Computed values

We ran CCSD(T) with measured sublimation enthalpies on the reaction Ir(C2H4)2(acac)(g) + 3 NH3(g) → Ir(s) + 2 C2H4(g) + 3 HCN(g) + 2 CO(g) + 13/2 H2(g) (acac: acetylacetonate) and found that its reaction enthalpy at 298 K is 6.88 eV.

We ran ωB97M(2) with measured sublimation enthalpies on the reaction Rh(hfac)(CO)2(g) + 5/2 chd(g) → Rh(s) + 5/2 C6H6(g) + 2 CF3CHO(g) + 2 CO(g) + CH4(g) (chd: 1,3-cyclohexadiene, hfac: hexafluoroacetylacetonate) (remark: the same calculation in ωB97M-V missed its lab check) and found that its reaction enthalpy at 298 K is -0.23 eV.